With HSE06+D3, we obtain for CdLi2GeSeS3 (Pmn21) a magnetization M of 0.00 μ_B/atom. Calculations on In17NbSb6S36 (Pm) with HSEsol yield a calculated density of 4.75 g/cm3. Calculations on Al2Fe5Ge (P4/nmm) with r2SCAN meta-GGA yield a maximum on-site magnetic moment of 2.79 μB, a saturation magnetic polarisation J_s of 1.37 T, an unsigned degree of spin polarisation at E_F of 55 % and an energy by which FM order is favored over the best competing order of 6 meV per magnetic atom. Calculations on the (30-4) surface of ZnBe4Se5 (P21) with r2SCAN+rVV10 yield a γ_surf of 0.61 J/m^2.